compound & space group & system & theory & remark & defect formation enthalpy ΔHf [eV] \\
\hline
HfNbS4 & No. 164 & neutral missing S atom (next to 3 Hf), 24-atom supercell, referenced to the pure elements & optB88-vdW & doubtful: it includes the strain energy of another functional's geometry & 4.17 \\
Se4VW & No. 187 & neutral missing W atom, 24-atom supercell, referenced to the pure elements & PBE+D3(BJ) & - & 4.77 \\